DFT results

Within vdW-DF2, As1 Ba2 Cl1 [P4/mmm] is found to have a theoretical band gap of 0.00 eV. Co8 Ru1 [I4/mmm] was studied in MACE-MPA-0 (machine-learned potential), where its energy of formation equals 0.08 eV/atom. As6 Mg4 Sb1 V1 [Cm] (at the lattice parameters of Mg4VPAs6) was studied in r2SCAN (remark: doubtful: the gap is so narrow that the bands may be crossed or inverted), where its theoretical smallest direct gap equals 0.350 eV. Mo2TiSi3 [Amm2] was studied in HSE06, where its theoretical band gap equals 0.00 eV. As1 Au2 Ba4 P1 [P2/m] was studied in PBEsol (remark: without LO-TO splitting), where its top optical phonon equals 190 cm-1. O3 S3 Sn4 [Cm] was studied in HLE17 (remark: doubtful), where its hole mass (harmonic mean over directions) equals 1.274 m_e. Within PBEsol, Au2 Ca1 Sr1 Zn2 [P-3m1] is found to have a density of states within about 0.2 eV of the Fermi level of 0.586 states/eV per atom, a Drude plasma energy (mean over directions) of 5.226 eV, a Drude plasma energy (in the basal plane) of 6.034 eV, a Drude plasma energy (along c) of 3.019 eV, a resistivity times mean free path, ρλ (mean over directions) of 13.52 10⁻¹⁶ Ω m² and a resistivity times mean free path, ρλ (in the basal plane) of 10.35 10⁻¹⁶ Ω m². Ag1 Au1 S2 [C2/m] (+2% uniaxial deformation along [100], cell otherwise fixed) was studied in r2SCAN+D3(BJ), where its theoretical band gap equals 0.00 eV. TaTiN [P-3m1] was studied in PBEsol+DMFT, where its largest lasting moment of a d shell in the paramagnet equals 0.000 μB, its largest instantaneous moment of a d shell equals 1.483 μB and its mass enhancement of the quasiparticles equals 1.072. In3AlP3As [Pmm2] was studied in PET-OMat-S (machine-learned potential), where its volume equals 25.6 Å³/atom. Ba4 O1 P2 [Cmce] ((001) plane strained biaxially by -0.5%) was studied in PBEsol, where its energy relative to the unstrained cell equals 0.281 meV/atom and its mean in-plane stress, positive in tension equals -0.295 GPa. NbTaMo4 [Cmm2] was studied in PBEsol, where its density of states within about 0.2 eV of the Fermi level equals 0.544 states/eV per atom, its shear modulus (Hill average) equals 101.7 GPa, its Young's modulus (Hill average) equals 268.8 GPa, its Drude plasma energy (mean over directions) equals 7.301 eV, its resistivity times mean free path, ρλ (mean over directions) equals 7.696 10⁻¹⁶ Ω m² and its Poisson's ratio (Hill average) equals 0.322.